hydroxylated (-111) surface of monoclinic HfO2 with 2.3 terminal OH/nm² and 2.3 bridging OH/nm², band of the Si-O stretch of O bonded to Hf and Si (one mode per cell) at the reacting site after the step O-H* + SiCl4 → O-SiCl3* + HCl, slab model with a cell area of 1.3 nm²; DFT (PBEsol) (remark: not checked against measurements; the product may have lower forms; rough, from few k-points); IIR per cell (in-plane, x + y): 270 km/mol
octafluorocyclobutane adsorbed on α-cristobalite SiO2(101) with 4.9 F per nm², non-dissociative adsorption, θ = 0.61 nm⁻²; r2SCAN+rVV10; net Bader charge of the adsorbate: -0.01 e; vacuum-level change caused by the adsorbate: -0.08 eV